Computed values

formula  symmetry  functional  result
CsNi2F6  Fd-3m  PBEsol  energy width W of the d bands nearest the Fermi level 2.70 eV; dominant hopping parameter t for the frontier d bands 0.355 eV; on-site energy spread within the frontier d manifold 1.25 eV
AgCrOF2  Pmma  PBE  max. atomic moment 2.17 μB; magnetization 0.00 T; absolute value of the spin polarization at EF 0.0 %; ferromagnetic stabilization energy relative to the lowest competing magnetic order -160 meV per magnetic atom
double perovskite Cs2NaFeCl6  Fm-3m  r²SCAN  crystallographic density Dx 3.33 g/cm3; ΔE vs. competing phases -5 meV/atom; E_coh 3.34 eV atom⁻¹
Fe6NiPd  R-3m  r²SCAN  incompressibility 181 GPa